Simulation summary

compound, symmetry, method, remark, energy difference ΔE with respect to the Pmmn ordered configuration [meV/atom]
TeSeO4, P-1, r²SCAN+D3(BJ), doubtful: it includes the strain energy of another functional's geometry, -32.69